[GGA-PBEsol] Ti₃NbO₈ (Pmm2, No. 25), Cl(O) (site 2 of 6), 1/16 substitution: ΔE_sub = 2.75 eV
[GGA-PBEsol] Ga₄Co₅Mn (P4/mmm, No. 123), (101) surface plane, 11.1 Å thick film: WF = 4.13 eV
[HSE] rhombohedral AlBiO₃ (R3c, No. 161), P(Al), x_P = 12.5%: computed largest spacing between adjacent energy levels near the Fermi level = 2.796 eV, computed ε(lowest unoccupied) − ε(highest occupied) = 2.796 eV
[r²SCAN] CoCs₃H₆ (Fm-3m, No. 225), (110) surface plane, 12.4 Å thick film: surface energy σ = 0.33 J m-2
[GGA-PBEsol] BaSr2RhO5 (Immm), (100) surface, 5.7 Å film: surface energy σ = 1.18 J m-2
[GGA-PBEsol] Al₄Si (I4/m, No. 87): V/N = 15.7 Å^3/atom
[TM] BaNCOI (Pnma, No. 62), (001) surface plane, 17.7 Å thick film (remark: doubtful: it includes the strain energy of another functional's geometry): surface energy σ = 0.40 J m-2
[HSE] Zn4SSe2Te (Amm2): computed largest spacing between adjacent energy levels near the Fermi level = 1.628 eV, computed ε(lowest unoccupied) − ε(highest occupied) = 1.628 eV
[HSE] Sn2Se3 (Pnma), (010) surface, 6.0 Å film (remark: doubtful: the cells may differ in a second way, such as a distortion that only some of them made, so their differences needn't come from the stated change): EA = 4.16 eV
[sX-LDA] Al₇AgLa₂ (P-4m2, No. 115), neutral Va(Al) (site 3 of 5), supercell of 40 atoms: density of states within about 0.4 eV of the Fermi energy = 0.291 states/eV per atom
[MACE-MPA-0 (machine-learned potential)] PdPtFe₄ (F-43m, No. 216): formation energy from the elements = -0.04 eV/atom
[MS-B86bl] Pd₃V₂ (Cmcm, No. 63), (001) surface plane, 6.5 Å thick film: density of states within about 0.2 eV of the Fermi energy = 0.889 states/eV per atom, spin polarisation near the Fermi level = 22.54 %, maximum local spin moment = 2.192 Bohr magnetons
[TM] RuCoSrGe₂ (I-4m2, No. 119) (remark: doubtful: it includes the strain energy of another functional's geometry): formation energy from the elements = -0.46 eV/atom
[HSE] Zn₁₁Sr (I4₁/amd, No. 141), Au(Zn) (site 1 of 3), 1/22 substitution: ΔE_sub = -0.65 eV
[GGA-PBEsol] Co₂VSi₃ (R3m, No. 160), (11-20) surface plane, 3.7 Å thick film: density of states within about 0.2 eV of the Fermi energy = 0.850 states/eV per atom
[SevenNet-l3i5 (machine-learned potential)] Ti5Pt5Ge2Si3 (Imm2): formation energy from the elements = -0.93 eV/atom
[B3LYP] PdCsCl₃ (Ibam, No. 72), Au(Pd), 1/8 substitution (remark: doubtful): computed largest spacing between adjacent energy levels near the Fermi level = 2.168 eV
[HSE] rock-salt PbPo, neutral Po(Pb), supercell of 32 atoms (remark: doubtful): total spin moment ms of the cell = 2 Bohr magnetons, maximum local spin moment = 0.513 Bohr magnetons
[r²SCAN] PbSr₂B₃P₃O₁₅ (C2, No. 5): V/N = 11.7 Å^3/atom
[HISS] Hf₂Y₂N₃ (C2/m, No. 12), (010) surface plane, 6.7 Å thick film (remark: doubtful: it includes the strain energy of another functional's geometry): surface energy σ = 2.00 J m-2
[r2SCAN+rVV10] FeNb₂Ta₃ (Cmmm, No. 65): density of states within about 0.2 eV of the Fermi energy = 1.022 states/eV per atom, spin polarisation near the Fermi level = 9.25 %, maximum local spin moment = 1.859 Bohr magnetons
[GGA-PBEsol] In₂Ir₂Sr (I4/mmm, No. 139): V/N = 22.0 Å^3/atom
[HSE] RhLaSb₂ (P4/nmm, No. 129), (101) surface plane, 12.0 Å thick film: WF = 4.12 eV
[r²SCAN] Sn₄TaS₆Se₄ (P3m1, No. 156), P(S) (site 6 of 6), 1/18 substitution (remark: doubtful: it includes the strain energy of another functional's geometry): ΔE_sub = 2.17 eV
[PET-OMat-S (machine-learned potential)] Y3Sc2AlN6 (C2/m): softest optical mode frequency at q = 0 (negative if unstable) = 92.25 cm⁻¹
[MS1] K2Li4LuScSb4 (C2/m) (remark: doubtful: it includes the strain energy of another functional's geometry): formation energy from the elements = -0.73 eV/atom
[LDA] NiCuSrP₂ (I-4m2, No. 119), (100) surface plane, 6.0 Å thick film: WF = 3.86 eV
[GGA-PBEsol] CdCs₃Cl₅ (I4/mcm, No. 140), neutral Va(Cl) (6-fold site), 36-atom supercell, referenced to the pure elements: energy of formation = 3.21 eV
[optB88-vdW] α-Mg₃N₂, Sn(Mg), 1/24 substitution (remark: doubtful: it includes the strain energy of another functional's geometry): ΔE_sub = 3.62 eV
[GGA-PBEsol] IrRh3 (Pmmm), (110) surface, 6.6 Å film: density of states within about 0.2 eV of the Fermi energy = 1.507 states/eV per atom
[MACE-MPA-0 (machine-learned potential)] InAl2NAs2 (I-4m2), neutral As vacancy, 30-atom cell, from the pure elements (remark: doubtful: it relaxed to a cell whose proportions differ from the given one's by over 8%): energy of formation = 0.70 eV
[HSE] KScSe2 (R3m), (11-20) surface, 5.9 Å film: computed band gap Eg = 2.35 eV